According to HSE06@PBE, ordered Sn₀.₂₅Si₀.₇₅C (space group P4̄3m) (uniaxial [111] strain of -3.6%) has a calculated band gap Eg of 2.27 eV.
According to rev-vdW-DF2, Cr2SbTe2 (space group P63/mmc) has a calculated band gap Eg of 0.00 eV.